At the r²SCAN level, an In atom (bonded to 5 O; to 6 O without the defect; 2.58 Å from the defect) at an O vacancy (charge +2; the missing O was bonded to 1 In and 3 Zn; nearest metals Zn at 1.9 Å, Zn at 2.1 Å, In at 2.6 Å, Zn at 2.9 Å and Ga at 3.3 Å) in a-InGaZnO4 obtained at a quenching rate of 270 K ps⁻¹ (remark: such values missed their lab check, which had only other elements; a learned potential made the glass; includes a lasting rearrangement of the glass) shows a quadrupole coupling C_Q of ¹¹⁵In of 186 MHz and a field-gradient asymmetry η of 0.59.